Calculated properties

Calculations on Ru in an interstitial position in baddeleyite-type HfO$_2$ (net spin 1 μB at charge -1 and 0 μB at charge -2) with DD-r2SCAN (remark: one charge is never the lowest (negative U); the host also self-traps holes; such values missed their lab check) yield a vertical emission energy if radiative (hole capture at charge -2) of 4.34 eV and a vertical photoionization energy (hole release from charge -1) of 6.32 eV.